First-principles data

GGA-PBEsol predicts that CoAl2 [P-3m1] has a density of states within about 0.2 eV of the Fermi level of 0.594 states/eV per atom, a mean Fermi velocity of 4.671 10⁵ m/s, a spin polarisation near the Fermi level of -7.08 % and a largest spin moment on one atom of 0.564 μB.
GGA-PBE predicts that YSc2Al2N5 [Immm] has an energy of formation of -1.37 eV/atom.
MEAM (force field) predicts that the (11-20) surface of CoAl [P-6m2] (8.1 Å film) has a surface energy of 1.97 J/m2.
GGA-PBE gives Ta2W2C3N [Fmm2] (remark: doubtful) a density of states within about 0.4 eV of the Fermi level of 0.345 states/eV per atom.